Calculated properties

With HSE06, we obtain for the (100) surface of CaAg2Ge2 (I4/mmm) (8.6 Å film) a calculated band gap of 0.00 eV.
With SevenNet-l3i5+D3(BJ) (machine-learned potential), we obtain for a neutral O interstitial (O_i) in SrHOI (P63mc) (32-atom cell, chemical potentials of the pure elements) a formation energy of -0.11 eV.
Calculations on a (001) slab of NbV6Mo2 (roughly 9 angstroms thick, using the ordered phase's crystallographic axes) with PBEsol yield a work function of 3.78 eV.
Calculations on a Cd3S2Te(0 1 0) slab (Imm2) (thickness t = 6.4 Å) with HSE06 yield a mean distance to the nearest neighbour of 2.540 Å, a distance between the film's outermost nuclei of 4.567 Å and a shortest distance between two atoms of 2.476 Å.
With r2SCAN+rVV10, we obtain for Si at the Sn position (Si_Sn) in alpha-tin(II) oxide (site fraction 1/16) a lattice constant a of 3.765 Å, a lattice constant c of 4.708 Å, a mean distance from the doped site to its 4 nearest neighbours of 1.882 Å and a change in volume per atom of -2.661 %.
With PBEsol, we obtain for Cd at the Ga position (Cd_Ga) in BaZn3Ga4 (P4/mmm) (site fraction 1/16) a density of states within about 0.4 eV of the Fermi level of 0.402 states/eV per atom.
With HSE06, we obtain for a neutral missing Cu atom (v_Cu) (site 1 of 5) in pentacopper silicide (Cu5Si) (Cm) (supercell of 36 atoms) a density of states within about 0.4 eV of the Fermi level of 0.230 states/eV per atom.
With PBEsol+DMFT, we obtain for the (110) surface of IrNiSi (F-43m) (3.8 Å film) a largest lasting moment of a d shell in the paramagnet of 0.298 μB, a largest instantaneous moment of a d shell of 1.011 μB and a mass enhancement of the quasiparticles of 1.515.
With HSE06, we obtain for MnSnSe4 (P2/m) a magnetic moment of 0.50 μB per atom.
Calculations on a (10-10) slab of platinum monoboride (PtB) (P-3m1) (thickness t = 8.0 Å) with HSE06 yield a density of states within about 0.2 eV of the Fermi level of 0.248 states/eV per atom.
With HSE06, we obtain for a (0 0 1) slab of gadolinium sesquitelluride (Gd2Te3) (Pnma) (thickness t = 11.6 Å) a magnetic moment of 2.80 μB per atom.
Calculations on an isolated sheet of Cu2MoSe4 (I-42m) (1L) with LDA yield a calculated smallest direct gap of 1.318 eV.
With PBEsol, we obtain for a (1 1 0) slab of manganese(II) diarsenate (Mn2As2O7) (C2/m) (thickness t = 5.2 Å) (remark: not the ground state) an electron affinity of 4.66 eV.
Calculations on HMnCl3 (P-1) with LDA (remark: not the ground state) yield a largest spin moment on one atom of 4.375 μB.
With PBEsol+DMFT, we obtain for an isolated sheet of V2Se3 (C2/m) (1L) a calculated band gap of 0.00 eV.
Calculations on a neutral missing Y atom (v_Y) (12-fold site) in Y4O (Pm-3m) (35-atom cell, Y-rich growth conditions) with PBEsol yield a formation energy of 1.43 eV.